Formula & Symmetry & Method & Average plasma frequency ωp [eV] \\
\hline
AuBe5-type UNi5 & - & r2SCAN, from the Fermi surface & 1.83 \\
Heusler Co2MnSi & Fm-3m, No. 225 & r2SCAN, from the Fermi surface & 4.86 \\
W-Ru-Os compound WRu2Os & Cmcm, No. 63 & r2SCAN, from the Fermi surface & 5.68 \\
ZrNi4Cu & F-43m & r2SCAN, from the Fermi surface & 3.81 \\